First-principles data

CaK₂S₄Zr (space group P2/m, no. 10) was studied in Hartree-Fock, where its elastic Debye temperature equals 361.8 K.

AgAu₂Sn (space group I-4m2, no. 119) was studied in GGA-PBEsol, where its elastic Debye temperature equals 147.7 K.

AgLiO (space group Cmmm, no. 65) was studied in HISS, where its elastic Debye temperature equals 381.8 K.

Mo₆TaTi (space group Amm2, no. 38) was studied in GGA-PBEsol, where its elastic Debye temperature equals 401.3 K.

Within GGA-PBEsol, Ga₂In₃N₆Sc (space group P3m1, no. 156) is found to have an elastic Debye temperature of 433.9 K.

ordered Sn₀.₅Ge₀.₂₅Si₀.₂₅ (space group C2, no. 5) was studied in PET-OMat-S (machine-learned potential), where its elastic Debye temperature equals 274.5 K.

Within GGA-PBEsol, CdMg₂Se₅Zn₂ (space group I-4m2, no. 119) is found to have an elastic Debye temperature of 232.8 K.

GaRh₂Zn (space group P4/mmm, no. 123) was studied in HSE06 hybrid DFT, where its elastic Debye temperature equals 421.2 K.

Within r2SCAN meta-GGA, BeCuGaSe3 (space group Cm) is found to have an elastic Debye temperature of 329.8 K.

NbVW₂ (space group Fm-3m, no. 225) was studied in GGA-PBEsol, where its elastic Debye temperature equals 319.1 K.

HgS₅SeZn₅ (space group P3m1, no. 156) was studied in GGA-PBEsol, where its elastic Debye temperature equals 288.5 K.

BrMg₂N (space group R-3m, no. 166) was studied in DFT-LDA, where its elastic Debye temperature equals 506.8 K.

CaPbTe2 (space group R-3m) was studied in GGA-PBEsol, where its elastic Debye temperature equals 200.1 K.

Within GGA-PBEsol, Cl₆CsInTl₂ (space group R3, no. 146) is found to have an elastic Debye temperature of 94.71 K.

AlPdYZn₂ (space group Imm2, no. 44) was studied in r2SCAN meta-GGA, where its elastic Debye temperature equals 252.6 K.

Be₂STe₄Zn₃ (space group R3m, no. 160) was studied in GGA-PBEsol, where its elastic Debye temperature equals 245.5 K.

Zn2Si2PSb3 (space group C2) was studied in PBEsol0+SOC, where its elastic Debye temperature equals 327.0 K.

Within DFT-LDA, Bi₂CdPb (space group I-42d, no. 122) is found to have an elastic Debye temperature of 118.9 K.

AgRu₅W₂ (space group Amm2, no. 38) was studied in GGA-PBEsol, where its elastic Debye temperature equals 454.6 K.

LaPt4Zn (space group Cmmm) was studied in HSE06 hybrid DFT, where its elastic Debye temperature equals 254.1 K.

Within GGA-PBEsol, CaCsH₄Rb (space group I4mm, no. 107) is found to have an elastic Debye temperature of 242.1 K.

Within GGA-PBEsol, PtSnTe₄ (space group Imma, no. 74) is found to have an elastic Debye temperature of 140.3 K.

Ag₅Au₂ (space group C2/m, no. 12) was studied in GGA-PBEsol, where its elastic Debye temperature equals 207.4 K.

As₂GaIn₃Sb₂ (space group Pmm2, no. 25) was studied in GGA-PBEsol, where its elastic Debye temperature equals 225.2 K.

Within PET-OMAD-S+D3(BJ) (machine-learned potential), ordered In₀.₈Ga₀.₂As (space group Imm2, no. 44) is found to have an elastic Debye temperature of 241.3 K.

Within HSE03, AsKNa₂ (space group Pmmn, no. 59) is found to have an elastic Debye temperature of 227.1 K.

Within HSE06 hybrid DFT, As₂La₃Te (space group Immm, no. 71) is found to have an elastic Debye temperature of 267.1 K.

Within BEEF-vdW, NiTeW (space group P3m1, no. 156) is found to have an elastic Debye temperature of 223.8 K.

Within HSE12s, Ir₂PdZr (space group P4/mmm, no. 123) is found to have an elastic Debye temperature of 411.0 K.

NiSiV (space group P6₃/mmc, no. 194) was studied in HSE06 hybrid DFT, where its elastic Debye temperature equals 509.9 K.

Cu₂HfSe₄Zn (space group I-4, no. 82) was studied in GGA-PBEsol, where its elastic Debye temperature equals 189.1 K.

AlCaPt₃Zn (space group P2/m, no. 10) was studied in HSE06 hybrid DFT, where its elastic Debye temperature equals 279.4 K.